First-principles data

Crystal	Space group	System	Theory	Defect formation enthalpy ΔHf [eV]
PbSiGe₂	#156	V_Ge⁰ (next to 1 Pb and 3 Si), 32-atom cell, chemical potentials of the pure elements	GGA-PBE	0.5